Calculated properties

When indium titanium oxide (In2Ti2O7) in Fd-3m, No. 227 is calculated with DFT-HSE06, the theoretical least direct gap is 2.28 eV, the theoretical band gap with spin-orbit coupling is 2.06 eV, the density is 5.96 g/cm³ and the energy above competing phases is 126 meV/atom.

When C2 Cr3 N1 in P-62m, No. 189 is calculated with DFT-r2SCAN, the magnetic moment is 0.0 μB per atom.

We ran DFT-r2SCAN on indium tin oxide (In3SnO6) in R-3, No. 148 and found that its least plasma energy over polarisations is 3.46 eV, its ratio of the second-greatest to the greatest of the three principal plasma energies is 1, its share of sunlight that a flat surface absorbs is 55 %, its transmittance of daylight through a film 10 nm thick is 98 %, its plasmonic quality −ε1/ε2 at 633 nm is 0.00 and its reflectance at 633 nm is 3 %.

We ran DFT-r2SCAN on cobalt beryllium germanide (Co4Be2Ge3) in R-3m, No. 166 and found that its magnetic moment is 0.0 μB per atom.

When scandium hafnium nitride (ScHfN2) in P4/mmm, No. 123 (spin polarization neglected) is calculated with DFT-r2SCAN, the formation energy is -2.1 eV per atom.

We ran DFT-HSE06 on lithium platinum carbide (Li2PtC6) in R-3m, No. 166 and found that its theoretical band gap is 4.6 eV.

We ran linear response in PBEsol on titanium nitride (Ti8N7) in Fmmm, No. 69 and found that its electron-phonon coupling λ is 0.47.

We ran DFT-r2SCAN on Mg1 O1 Sr1 Te1 in P3m1, No. 156 and found that its formation energy is -2.1 eV per atom.

When 2H-ZnS (temperature: 300) is calculated with DFT-HSE06, the lattice thermal conductivity along c at 300 K by the Boltzmann equation in HSE06 is 36.61 W/(m K). Experimentally, ZnS (sphalerite, F-43m) has a thermal conductivity of 26.6 W/(m K).

When Ba4 Ga2 H2 Li2 P4 S2 Sr1 in Pm, No. 6 is calculated with Meep, on r²SCAN with the gap of HSE06, the wire-grid extinction ratio at 248 nm is 40.2 dB and the wire-grid transmittance at 248 nm is 43 %.

When intermetallic TaZn2Al in P4/mmm, No. 123 is calculated with DFT-r2SCAN, the formation energy is -0.2 eV per atom.

When the (100) surface of Mg2PdZnGe2 in P-4m2 is calculated with DFT-r2SCAN, the work function is 3.9 eV.

We ran r²SCAN+rVV10 on Cs2MgHg2Te4 in I222 and found that its volume is 38 Å³ per atom.

We ran DFT-r2SCAN on calcium tantalum oxide (CaTa3O6) in Immm, No. 71 and found that its bulk modulus is 204 GPa.

We ran r²SCAN+rVV10 on NaMgN in R3m and found that its shear modulus is 39 GPa and its Young's modulus is 96 GPa.

When H1 I1 O1 Rb2 in P4mm, No. 99 is calculated with r²SCAN+rVV10, the change of the mean refractive index with pressure is 31.88 10⁻³ per GPa, the largest stress-optic coefficient is 8.50 per TPa, the largest acousto-optic figure of merit for longitudinal sound is 20.50 10⁻¹⁵ s³/kg and the largest Brillouin figure n⁷p²/ρv is 167.5 10⁻⁹ m² s/kg.

When F1 Mo1 O2 in P4/mmm, No. 123 is calculated with DFT-r2SCAN, the width of the clear window above the lowest plasmon is 0.71 eV, the width of the hyperbolic range of photon energy is 0.91 eV, the chroma C* is 74, the lightness L* is 63, the redness a* is 48 and the yellowness b* is 56.

We ran DFT-r2SCAN on rhenium aluminum germanide (Re4Al7Ge) in P4mm, No. 99 and found that its density is 9.72 g/cm³, its energy above competing phases is 63 meV/atom, its cohesive energy is 5.21 eV/atom and its states at Fermi level is 0.51 per eV per atom.

We ran DFT-r2SCAN on intermetallic LaAuPb in P6_3mc, No. 186 and found that its magnetic moment is 0.0 μB per atom.

When Ga2 Ge1 O5 in P2/m, No. 10 is calculated with DFT-r2SCAN, the volume is 10 Å³ per atom.

We ran HSE06+D3 on Ge1 Na1 O5 Ta1 in C2/c, No. 15 and found that its formation energy is -2.4 eV per atom.

When S1 Se1 W1 in R3m, No. 160 is calculated with HSE06+D3, the volume is 18 Å³ per atom.

We ran DFT-r2SCAN on kesterite Cu2MgSnSe4 and found that its theoretical band gap is 0.3 eV.

When thallium yttrium oxide (TlYO3) in P6_3cm, No. 185 is calculated with DFT-r2SCAN, the density is 7.61 g/cm³, the energy above competing phases is 5 meV/atom and the cohesive energy is 5.25 eV/atom.